Calculated properties

Ca3BaO4 (Pm-3m) was studied in DD-r²SCANH, where its theoretical smallest direct gap equals 4.902 eV.
Within optB88-vdW, RbCsBrI (P4/mmm) (-3% uniaxial strain along [100]) (remark: without LO-TO splitting) is found to have a highest zone-center phonon frequency of 96 cm⁻¹.